Calculated properties

Formula & Symmetry & Method & Total energy with respect to the C2221 structure [meV atom⁻¹] \\
\hline
stishovite (SiO2) & P42/mnm & GGA-PBE & 192.9 \\